Formula  Case  Method  Remark  Result
NH₂/NH-terminated β-Si₃N₄(0001) (6.0 NH₂ nm⁻², 6.0 NH nm⁻²)  reaction N-AlMe2* + NH3 + NH3 → N-AlMe(NH2)* + CH4 + NH3 (co-reactant's ligand exchange; following N-H* + AlMe3 → N-AlMe2* + CH4; the grafted Al is bonded to one N and two NH2 of the surface), 1.50 nm² surface cell  ωB97M-V//r²SCAN+rVV10  not checked against measurements; other bonds change too  reaction energy (from the separated reactants to the separated products) -0.43 eV; reaction energy (from the separated reactants to the adsorbed products, before desorption) -0.97 eV; desorption energy of both gaseous products 0.54 eV
otherwise adsorbate-free Si₀.₇₅Ge₀.₂₅(001) 2×1 surface, epitaxially strained to Si (−1.0%)  reaction Cl* + H* → HCl(g) (recombinative desorption) at neighbouring atoms of two dimers in one row (Si-Cl and Si-H), 2.36 nm² surface cell  HSE06-D3(BJ)//r²SCAN+rVV10  not checked against measurements; one random arrangement of the alloy  reaction energy (to the separated products) 2.54 eV; reaction energy (to the adsorbed products, before desorption) 2.12 eV; desorption energy of the gaseous product 0.43 eV
2×1 reconstruction of the clean Ge(001) surface  reaction 2 Sb (top layer) → Sb2(g) + a dimer vacancy (desorption of a group V dimer) at the two atoms of one dimer (bare Sb and bare Sb), 2.56 nm² surface cell  RPBE//r²SCAN+rVV10  not checked against measurements  reaction energy (to the separated products) 3.35 eV
the reaction Ru(hfac)2* + O* → Ru(hfac)* + CF3C(O)2CHC(CF3)O* on Ru(0001)  hfac: hexafluoroacetylacetonate  r²SCAN+rVV10//rev-vdW-DF2  this method puts whole depositions too far uphill  reaction energy (each species adsorbed separately) 1.74 eV
surface reaction CH₂CHCCH(ads) → CH₂CHCC(ads) + H(ads) on the Mo/N-terminated (001) plane of β-Mo₂N  -  rev-vdW-DF2  not checked against measurements; the program warned about an electronic state  reaction energy (each species adsorbed separately) -0.03 eV
the reaction Ta(NH2)(HI)* → Ta(NH2)* + HI* on N-terminated ε-TaN(10-11)  -  r²SCAN+rVV10//rev-vdW-DF2  this method puts whole depositions too far uphill  reaction energy (each species adsorbed separately) -0.17 eV
alpha-cristobalite SiO₂ (101) surface, single silanol coverage 4.9 /nm²  reaction Hf-O-H* + ZrCl4 → Hf-O-ZrCl3* + HCl (next cycle's ligand exchange; following O-H* + HfCl4 → O-HfCl3* + HCl and then O-HfCl3* + H2O → O-HfCl2(OH)* + HCl and then O-HfCl2(OH)* + H2O → O-HfCl(OH)2* + HCl and then O-HfCl(OH)2* + H2O → O-Hf(OH)3* + HCl; the grafted Hf is bonded to one O and one OH of the surface), 1.63 nm² surface cell  r²SCAN+rVV10  not checked against measurements  reaction energy (from the separated reactants to the separated products) -0.51 eV; reaction energy (from the separated reactants to the separated products, at the best site found) -0.68 eV; reaction energy (from the separated reactants to the adsorbed products, before desorption) -0.78 eV; desorption energy of the gaseous product 0.27 eV
reaction Ti(CH3)2Cp2* → Ti(CH2)(CH3)Cp2* + H* on Si-terminated C49-TiSi2(021) (axes a < c < b)  -  optB88-vdW//rev-vdW-DF2  this method puts whole depositions too far uphill  reaction energy (each species adsorbed separately) -0.46 eV
Al(N(CH₃)₂)2(Me-amd)(ad) → Al(N(CH₃)₂)(Me-amd)(ad) + N(CH₃)₂(ad) (NiAl(110) slab, Al/Ni termination)  Me-amd: N,N'-dimethylacetamidinate  rev-vdW-DF2  this method puts whole depositions too far uphill  reaction energy (each species adsorbed separately) -0.06 eV
the reaction OCHNCHC(O)O* → CHNCHO* + CO2* on Cu(111)  -  RPBE//rev-vdW-DF2  not checked against measurements  reaction energy (each species adsorbed separately) -0.19 eV
dissociation of adsorbed SiH₂Cl₂ into SiH₂Cl* and Cl* on Si-terminated t-WSi₂(112) (tetragonal)  -  optB88-vdW//rev-vdW-DF2  not checked against measurements  reaction energy (each species adsorbed separately) -1.26 eV
the reaction NBN* → BN* + N* on Ir(211)  -  RPBE//rev-vdW-DF2  not checked against measurements  reaction energy (each species adsorbed separately) -1.18 eV
Si(100) (2×1) reconstructed surface with every dimer atom capped by one Cl  reaction Cl* + GeH4 → H* + GeH3Cl, 1.18 nm² supercell  ωB97M-V//r²SCAN+rVV10  not checked against measurements  reaction energy (from the separated reactants to the adsorbed products) 0.09 eV; reaction energy (from the separated reactants to the separated products) 0.24 eV
Al(C₂H₅)₃I* + TiI₃* ⟶ Al(C₂H₅)₂I* + Ti(C₂H₅)I₃* step at the Al-terminated γ-TiAl (110) slab  -  RPBE//rev-vdW-DF2  this method puts whole depositions too far uphill  reaction energy (each species adsorbed separately) -0.05 eV
loss of one H atom from adsorbed CH₂C(CH)CH₂ to the surface, forming CH₂C(C)CH₂* and H*, on Al-terminated RuAl(100)  -  RPBE//rev-vdW-DF2  not checked against measurements  reaction energy (each species adsorbed separately) 0.51 eV
clean monoclinic HfO₂(-111)  reaction Hf(NMe2)4 → Hf(NMe2)3* + NMe2* (dissociative adsorption), 1.31 nm² surface cell  RPBE//r²SCAN+rVV10  not checked against measurements; other bonds change too  reaction energy (from the separated reactants to the product) 0.41 eV